Simulation summary

compound, space group, case, theory, lowest zone-center optical phonon frequency (negative if imaginary) [1/cm], mean electronic dielectric constant ε_∞, directionally averaged long-wavelength refractive index, optical birefringence (extraordinary minus ordinary)
antifluorite dirubidium sulfide, "Fm-3m, #225", external pressure of 8 GPa, PBEsol, 116.0, 3.574, 1.891, 0.000